Computed values

Task: estimate the r2SCAN+SOC result for the (112̄0) surface of hexagonal scandium zirconium tin carbide (ScZrSnC) in P6₃mc (slab thickness = 8.3 Å).
Answer: vacuum work function 3.3 eV

Q: What does HSE06 give for monoclinic yttrium silver silicide (Y₃Ag₂Si₄) in C2/m?
A: The DOS within ~0.2 eV of EF is 0.267 states/eV per atom.

Q: What does r2SCAN give for a neutral missing Al atom (next to 2 As and 2 P) in orthorhombic ordered AlP₀.₂₅As₀.₅Sb₀.₂₅ in Amm2 (simulation box of 32 atoms)?
A: The average outward breathing displacement of the defect's nearest neighbours is 0.009 Å and the maximum host-atom displacement is 0.119 Å.

Q: What does optB88-vdW give for the (010) surface of orthorhombic palladium bismuth arsenide (Pd₄BiAs₃) in Imm2 (slab thickness = 6.0 Å)?
A: The DOS within ~0.2 eV of EF is 0.657 states/eV per atom.

Q: What does PBEsol give for the (112̄0) surface of trigonal Rh₂Co₃Ni intermetallic in P3m1 (slab thickness = 7.7 Å)?
A: The γ_surf is 2.7 J/m^2.

Q: What does PBEsol+DMFT give for a neutral Si antisite on the Co site in rhombohedral cobalt aluminum silicide (Co₃Al₃Si) in R3̄m (simulation box of 28 atoms)?
A: The highest long-lived on-site d-electron moment in the paramagnetic (PM) phase is 0.221 μ_B and the max. instantaneous d moment is 1.311 μ_B.

Q: What does PBEsol give for a neutral Pd vacancy (6-fold site) in Pd5Se8 in I-4m2 (26-atom cell) (remark: doubtful: it relaxed to a cell whose proportions differ from the given one's by over 8%)?
A: The DOS within ~0.4 eV of EF is 0.486 states/eV per atom.

Task: estimate the PBEsol+SOC result for the (100) surface of tetragonal barium iron silicide (BaFeSi₃) in I4mm (slab thickness = 6.4 Å).
Answer: vacuum work function 3.3 eV